DFT results

Calculations on monoclinic Sc2YAlN4 (space group Cm) with r2SCAN yield a me* of 0.35 m_e.
Calculations on monoclinic Cs2SnF2Br4 (space group C2/m) with r2SCAN yield a me* of 0.68 m_e.